DFT results

| Compound | Space group | Case | Theory | Remark | Result |
|---|---|---|---|---|---|
| Mo (110), bare | - | tetrakis(tert-butoxo)hafnium adsorbed, in-plane cell area 1.54 nm² | r2SCAN+rVV10 | - | d(Hf_ads–Mo_surf), shortest 2.77 Å; d(O_ads–Mo_surf), shortest 2.14 Å; maximum relative elongation of the molecule's Hf–O bonds on adsorption 13 %; net molecular charge in the adsorbed state (Bader partitioning) -0.78 e |
| gas-phase negative ion formation via e⁻ + IrBr3 → IrBr2 + Br⁻ | - | - | PBE0-D3(BJ)//ωB97X-D3(BJ) | not checked against measurements | reaction threshold energy from thermochemistry at 0 K -1.10 eV |
| Ru | #194 | cleavage through a sheet of S on Ru sites in the (0001) plane, S areal density 3.95 nm⁻², i.e. 1 per 4 in-plane primitive cells, uncharged cell, interlayer spacing 2.13 Å at the cut | RPBE on rescaled r2SCAN geometries | the same calculation in r2SCAN missed its lab check | relaxed ΔW_sep per S atom (bulk-to-surface E_seg, negative if embrittling) -2.26 eV; relative change in relaxed work of separation with respect to the pure crystal -28.6 % |
| adsorbate-free Si(001)-(2x1) | - | band of the twist of SiH2 bonded to C and Ge (mixed with the rock of CH3 bonded to Si; one mode per cell) at the reacting site after the step SiH3CH3(g) → SiH2CH3* + H* (at neighbouring atoms of two dimers in one row (bare Si and bare Ge)), 2.4 nm² per periodic cell | r2SCAN+rVV10 | not checked against measurements; this method's intensities are noisy on Si and Ge, and weak ones by twofold or more; the product may have lower forms | IR intensity per cell with the field normal to the surface 0.1 km/mol |
| copper–iodine neutral-atom pair in isolation | - | head-on approach along the lowest potential curve found, at the stated c.m. energy | scalar-relativistic PBE0 | not checked against measurements | r_min at 1000 eV 0.636 Å; r_min at 3000 eV 0.4565 Å |
| Ca7Tl3N2 | #65 | at the r2SCAN equilibrium geometry, lattice constants ordered c < a < b | LAK | - | ⟨vF⟩ 5.42 ×10⁵ m/s |
| P-doped 2H-WS2 (P63/mmc, 6.25% of S sites substituted, 2.3×10²¹ cm⁻³) | - | layered crystal in bulk form, neutral dopant superlattice, r2SCAN+rVV10 cell parameters of the undoped host, SOC excluded | LAK on r2SCAN+rVV10 geometries | not checked against measurements | energy of the conduction valley at 0.25 of the way from K to H relative to the band edge (undoped host) 0.162 eV; change on doping in the energy of the conduction valley at 0.25 of the way from K to H relative to the band edge 0.021 eV |
| pristine rutile SnO2(110) after substitution of 2 Cl for each of 0.8 O/nm² | - | 1.29 nm² slab cell | r2SCAN+rVV10 | sensitive to the slab's thickness | no. of broken back bonds (whole cell) 0.0 |